orthorhombic CaMgPd (Pnma) by r²SCAN -> shear modulus μ 24 GPa, Young's modulus (Y) 62 GPa
defect chalcopyrite mercury gallium selenide by r²SCAN -> shear modulus μ 21 GPa, Young's modulus (Y) 53 GPa
rhombohedral Zr4TlC3 (R-3m) by r²SCAN -> shear modulus μ 108 GPa, Young's modulus (Y) 265 GPa
cubic IrHgIn3 (Pm-3m) by r²SCAN -> shear modulus μ 29 GPa, Young's modulus (Y) 75 GPa
orthorhombic LaTa2SbO9 (Cmcm) by r2SCAN+D4 -> shear modulus μ 56 GPa, Young's modulus (Y) 150 GPa
monoclinic Nb3Te4Se2 (C2/m) by r2SCAN+rVV10 -> shear modulus μ 26 GPa, Young's modulus (Y) 65 GPa
monoclinic HgCd2Se3 (Cc) by r2SCAN+rVV10 -> shear modulus μ 14 GPa, Young's modulus (Y) 38 GPa
AuInAl (P4/nmm) by r²SCAN -> shear modulus μ 33 GPa, Young's modulus (Y) 87 GPa